First-principles data

Formula	Symmetry	Case	Theory	Remark	Result
Nb₃W₅	Pmm2	-	HSE06	-	volume 16.7 Å3/atom
BaSnN2	I-42d	-	LDA	doubtful: it includes the strain energy of another functional's geometry	ΔHf -0.78 eV per atom
ordered K₂S₀.₅Se₀.₅	C2/m	-	r2SCAN+rVV10	-	Debye temperature from elastic constants 197.3 K
Ga₅AlN₆	Cmmm	-1% biaxial strain in the (001) plane	r2SCAN	-	a-axis lattice constant 4.147 angstrom; b-axis length 12.45 angstrom; c-axis lattice parameter 4.230 angstrom; crystallographic density Dx 6.987 g/cm³; nearest-neighbor distance averaged over all atoms 2.061 angstrom; smallest first-neighbour distance of aluminum 2.031 angstrom
NaLiZnSe₂	P3m1	-	WC	-	ΔHf -0.98 eV per atom
Ca₂CN₂BrI	Cm	-	r2SCAN	doubtful: two programs disagree under PBEsol	c-axis lattice parameter 8.951 angstrom
RbK₂ScCl₆	R3̄	-	HSE06+BSE	-	ground-state direct-exciton binding energy 2.337 eV; energy of the first bright exciton 3.903 eV; BSE refractive index at 589 nm 1.747
W₂TaB₂	P4/mbm	-	LAK	-	volume 12.0 Å3/atom
Zr₂CuAs₄	P4̄m2	-	PBEsol	without LO-TO splitting	highest optical phonon frequency at Γ 247 cm^-1
CsRbZn₂Bi₂	P3̄m1	-	PBEsol	-	second-order elastic constant C44 10.01 GPa; Voigt-Reuss-Hill Poisson ratio ν_VRH 0.249; isotropic aggregate VP 2.666 km/s; transverse elastic wave velocity in the polycrystal 1.542 km/s; Debye temperature from elastic constants 153.4 K
MgLuYAl	F-43m	-	PBEsol	-	volume 23.3 Å3/atom
Bi₂Te₂O₇	C2/m	-	LDA	doubtful: it relaxed to a cell whose proportions differ from the given one's by over 8%	volume 15.2 Å3/atom
BaMg2S3	Immm	-	PBEsol	-	transverse elastic wave velocity in the polycrystal 3.062 km/s; Debye temperature from elastic constants 359.1 K
Cu₃Ag	I4/mmm	-	RPA@r2SCAN	-	ΔHf 0.07 eV per atom
alpha-Sr₂VO₄	-	+2.4% biaxial strain in the (100) plane, other dimensions held	MACE-MPA-0 (machine-learned potential)	-	softest optical mode frequency at q = 0 (negative if unstable) 60.28 cm^-1
LiNbO3-type ZnTiO3	R3c	-1.5% uniaxial strain along [0001]	PBEsol	-	strain energy Es 1.431 meV/atom; uniaxial stress (tension positive) -2.994 GPa